Calculated properties

- gaseous HfF(NMe2)2, name: bis(dimethylamido)fluorohafnium: ωB97M-V//ωB97X-D3(BJ) Hf 6s character of the added electron's orbital in the geometry-optimised anion 45 %, Hf 5d character of the added electron's orbital in the geometry-optimised anion 44 %, portion of the geometry-optimised anion's extra-electron orbital falling outside the shells occupied in the free atoms 6 %, rms radius of the added electron's orbital at the anion equilibrium geometry 2.4 Å